First-principles data

rev-vdW-DF2//r2SCAN+rVV10 predicts that the reaction N-AlMe2* + NH3 + NH3 → N-AlMe(NH2)* + CH4 + NH3 (co-reactant's ligand exchange; following N-H* + AlMe3 → N-AlMe2* + CH4; the grafted Al is bonded to one N and two NH2 of the surface) on β-phase Si3N4(0001) with surface group densities of 6.0 nm⁻² (NH2) and 6.0 nm⁻² (NH) (1.50 nm² surface cell) (remark: r2SCAN+rVV10 missed its lab check on barriers; other bonds change too) has a reverse barrier (from the adsorbed products) of 1.75 eV. r2SCAN-D4//ωB97X-D3(BJ) gives the entrance-channel complex of the gas-phase NbBr5 + N2H4 → Nb(NH2NH)Br4 + HBr protolysis (spin singlet) (remark: not checked against measurements) an enthalpy at 298 K relative to the separated reactants of -112.6 kJ/mol. r2SCAN+rVV10 gives a Cl atom (in Cl2Si; bonded to Si) of reacted Si2Cl6 (split into ClSi (on W), Cl2Si (on W) and 3 × Cl (on W)) on bare W(110) (coverage 0.88 per nm²) (remark: other products may be lower) a bond length Cl-Si of 2.07 Å and a height above the adsorbate-free surface's top heavy atom of 3.8 Å. rev-vdW-DF2 gives the band of the bend of OH bonded to two Al (the highest in wavenumber of 3 such; one mode per cell) at the reacting site after the step O-H* + SiMe3Cl → O-SiMe3* + HCl on hydroxyl-covered (0001) face of alpha-Al2O3 with 15.3 bridged OH groups/nm² (cell area 1.4 nm²) (remark: such values missed their lab check in r2SCAN+rVV10; the product may have lower forms) a harmonic wavenumber of 1041 cm-1. r²SCAN predicts that w-GaN:Sc with Sc at 4.17% of cation sites (zero pressure, single Ga46Sc2N48 SQS realization, uniform (no nucleation or domain walls) switching through the layered hexagonal structure) has a spontaneous polarization (half the charge switched along c) of 131.8 μC/cm². DD-PBE0 gives an O vacancy in amorphous Ga-Zn oxide (Ga:Zn = 5:1) (mean over samples, Fermi level at the conduction band minimum, against ½O2) (remark: a learned potential made the glass; not checked against measurements) a formation energy at the most stable site (charge +2) of 4.59 eV and a formation energy at the most stable site (charge 0) of 2.85 eV. r2SCAN+rVV10 predicts that I-covered RuAl(110) at a coverage of 12.0 I atoms/nm², starting from the clean surface (1.00 nm² surface cell) (remark: a rebuilt layer, which a real surface needn't reach; r2SCAN+rVV10's magnetism here may be an artefact) has a mean Bader charge before the modification (lifted surface Ru bonded to 5 I of the added atoms) of -1.83 e and a mean Bader charge after the modification (lifted surface Ru bonded to 5 I of the added atoms) of -0.22 e. r²SCAN gives vacancy-assisted Mo migration in Nb (niobium metal) (space group No. 229) (on the Nb sublattice, in a pair with one Nb vacancy) a Bader charge of Mo (in the lowest state) of -0.85 e, a magnetic moment of Mo (in the lowest state) of 0.0 μB, a relaxation volume (in the lowest state) of -10.7 Å³ and a shortest Mo-Nb distance (in the lowest state) of 2.79 Å.